Computed values

* AuBiInNi3 (space group P-6m2), in the Ni3CuInBi lattice: hybrid DFT (HSE06) density of states within about 0.2 eV of the Fermi level 0.297 states/eV per atom
* Al3Nb (space group Pm-3m): DFT (r2SCAN) density of states within about 0.2 eV of the Fermi level 0.501 states/eV per atom, mean Fermi velocity 5.574 10⁵ m/s, shear modulus (Hill average) 77.75 GPa, Young's modulus (Hill average) 195.5 GPa, elastic constant C11 199.5 GPa, elastic constant C12 101.4 GPa
* CuO3Sn (space group R-3): r2SCAN+rVV10 density of states within about 0.2 eV of the Fermi level 0.602 states/eV per atom, spin polarisation near the Fermi level -100 %, largest spin moment on one atom 0.660 μB
* SSe3Te2Ti3 (space group P3m1), in the Zr3SSe3Te2 lattice: r2SCAN+D3(BJ) density of states within about 0.2 eV of the Fermi level 0.418 states/eV per atom
* Co2In2PdPt (space group P3m1): HLE17 (remark: doubtful: the cells may differ in a second way, such as a distortion that only some of them made, so their differences needn't come from the stated change) density of states within about 0.2 eV of the Fermi level 0.554 states/eV per atom, spin polarisation near the Fermi level -39.98 %, largest spin moment on one atom 1.789 μB
* BaCu2Ge (space group P63/mmc): hybrid DFT (HSE06) density of states within about 0.2 eV of the Fermi level 0.268 states/eV per atom
* HfMoNb2 (space group Immm): LDA (VWN) density of states within about 0.2 eV of the Fermi level 1.123 states/eV per atom, mean Fermi velocity 4.096 10⁵ m/s
* C3Cr2V2 (space group C2/m): DFT (r2SCAN) density of states within about 0.2 eV of the Fermi level 0.638 states/eV per atom